Compound & Space group & Method & Result \\
\hline
Y5Nb2O12 & C2/m & r2SCAN+rVV10 & volume 13.3 Å³/atom \\
As3 Ti4 & I-43d & DFT-r2SCAN & density 6.15 g/cm³; energy above competing phases 39 meV/atom; cohesive energy 4.90 eV/atom; states at Fermi level 0.84 per eV per atom \\
Ca1 Ge6 Rh4 & I-42m & DFT-PBEsol & density 7.76 g/cm³; states at Fermi level 0.19 per eV per atom \\
Ag3 P1 Te4 & Pmn21 & G₀W₀@r2SCAN (with r2SCAN's spin-orbit coupling added) & computed least direct gap by G0W0 with spin-orbit coupling 0.38 eV; computed excess of the least direct gap over the band gap by G0W0 with spin-orbit coupling 0.00 eV \\